DFT results

1. Sr6Ge5N2 in Pmmn: r2SCAN+rVV10 maximum-to-median ratio of the three principal plasma frequencies 4.6
2. Sr14Ge11N6 in Pmn21: r2SCAN+rVV10 maximum-to-median ratio of the three principal plasma frequencies 10.8